Computed values

Li₆Si₂O₇ (lithium pyrosilicate) (space group P-42₁m) was studied in r2SCAN, where its rms vibrational amplitude of lithium along a single axis at T = 298 K equals 0.114 Å, its rms vibrational amplitude of silicon along a single axis at T = 298 K equals 0.065 Å and its rms vibrational amplitude of oxygen along a single axis at T = 298 K equals 0.094 Å.

YAuSnS3 (space group Pnma) (at 300 K) was studied in r2SCAN, where its phonon frequency below which 50% of the heat is carried equals 30 cm^-1 and its phonon frequency below which 90% of the heat is carried equals 111 cm^-1.

HP-potassium triborate (space group C2/c) (at T = 600 K) was studied in r2SCAN, where its phonon frequency below which 50% of the heat is carried equals 210 cm^-1 and its phonon frequency below which 90% of the heat is carried equals 793 cm^-1.

PdRuSb₂Zr₂ (space group I-42d) was studied in r2SCAN (remark: signs depend on the cell's orientation), where its piezoelectric matrix element e14 (stress-charge form) equals 0.35 C/m2 and its piezoelectric matrix element e36 (stress-charge form) equals 0.48 C/m2.

Within r2SCAN, Sr₃Ga₃NbSi₂O₁₄ (SNGS) (space group P321) (remark: signs depend on the cell's orientation) is found to have a Pockels tensor component r11 of 0.32 pm/V and a Pockels tensor component r41 of 0.17 pm/V.

Within r2SCAN+U, Fe2(SeO3)3 (space group P63/m) is found to have a root-mean-square displacement of iron along the c axis at 298 K of 0.080 Å, a 298 K rms displacement ⟨u_⊥c²⟩^(1/2) of iron atoms of 0.139 Å, a root-mean-square displacement of selenium along the c axis at 298 K of 0.091 Å, a 298 K rms displacement ⟨u_⊥c²⟩^(1/2) of selenium atoms of 0.127 Å, a root-mean-square displacement of oxygen along the c axis at 298 K of 0.111 Å and a 298 K rms displacement ⟨u_⊥c²⟩^(1/2) of oxygen atoms of 0.149 Å.

Within r2SCAN+SOC, B2 ruthenium monosilicide (remark: The undoped crystal's own electrons and holes change the coefficient by 10 μV/K or more up to 10²⁰ per cm³ at 300 K, up to 10²¹ at 600 K and up to 10²¹ at 900 K, and the second set's often at heavier doping and lower temperature too. Those values, of which some even have their sign reversed, hang on the overlap, and on giving electrons and holes the same relaxation time. HSE06 gives these bands no gap) is found to have an intrinsic carrier concentration ni at room temperature of 1.5e+21 per cm³, an intrinsic carrier concentration ni at T = 600 K of 1.6e+21 per cm³ and an intrinsic carrier concentration ni at T = 900 K of 1.6e+21 per cm³.

GeIr (space group Pnma) was studied in r2SCAN, where its a-axis resistivity at room temperature equals 74 uOhm cm, its b-axis resistivity at room temperature equals 21 uOhm cm and its c-axis resistivity at room temperature equals 38 uOhm cm.

Within r2SCAN+SOC, holes in the valence band of As₄BeSn₂Zn (space group I-42m) (remark: The undoped crystal's own electrons and holes change the coefficient by 10 μV/K or more up to 10¹⁸ per cm³ at 600 K and up to 10¹⁹ at 900 K, and the second set's often at heavier doping and lower temperature too. Those values, of which some even have their sign reversed, hang on the gap, and on giving electrons and holes the same relaxation time. r2SCAN usually makes a gap too narrow. HSE06 gives these bands a gap of 0.73 eV) is found to have a peak thermoelectric power factor per relaxation time at room temperature for a thermopower magnitude of 100 μV/K or more of 5.0 ×10¹⁰ W/(m K² s) and a peak thermoelectric power factor per relaxation time at 600 K for a thermopower magnitude of 100 μV/K or more of 26 ×10¹⁰ W/(m K² s).

Within r2SCAN, YBO₃ (yttrium borate) (space group R-3c) (at T = 600 K) is found to have a heat-carrier mean free path (median) of 6.7 nm, a median phonon group velocity (heat-carrying modes) of 3.3 km s⁻¹ and a τ_median of heat-conducting phonons of 2.0 ps.

Within HSE06, C₂H₁₄F₂Fe₂N₂O₁₀S₂ (space group P-1) is found to have an optical permittivity ε_opt of 2.44, an index of refraction of 1.56, a birefringence magnitude of 0.028, an optical reflectivity at photon energies below Eg of 0.048 and an electronic dipole polarizability of 23.1 Å³ per formula unit.

AuLaO (space group P4/nmm) was studied in r2SCAN+SOC (remark: The undoped crystal's own electrons and holes change the coefficient by 10 μV/K or more up to 10¹⁹ per cm³ at 600 K and up to 10²⁰ at 900 K, and the second set's often at heavier doping and lower temperature too. Those values, of which some even have their sign reversed, hang on the gap, and on giving electrons and holes the same relaxation time. r2SCAN usually makes a gap too narrow. HSE06 gives these bands a gap of 0.34 eV), where its S_undoped(300 K) equals -267 μV K⁻¹, its S_undoped(600 K) equals -198 μV K⁻¹ and its S_undoped(900 K) equals -155 μV K⁻¹.

SrO₂ (strontium peroxide) (space group C2/c) was studied in r2SCAN, where its average phonon frequency of the Sr atoms equals 146 cm^-1 and its average phonon frequency of the O atoms equals 359 cm^-1.

infinite-layer CuO₂Sr (space group P4/mmm) was studied in r2SCAN, where its percentage change in lattice constant a for a volume change of 1% equals 0.24 and its axial strain εc (%) at a volume strain of 1% equals 0.53.

CrO₆PdSn (space group P4₂nm) was studied in r2SCAN, where its average phonon frequency of the Pd atoms equals 267 cm^-1, its average phonon frequency of the Cr atoms equals 313 cm^-1, its average phonon frequency of the Sn atoms equals 205 cm^-1 and its average phonon frequency of the O atoms equals 471 cm^-1.

okayamalite (B₂Ca₂O₇Si) was studied in r2SCAN, where its maximum Pockels coefficient r_max equals 0.44 pm/V, its (n³r)_max equals 2.27 pm/V and its maximum electro-optic figure of merit n³r/ε (ε along the field) equals 0.25 pm/V.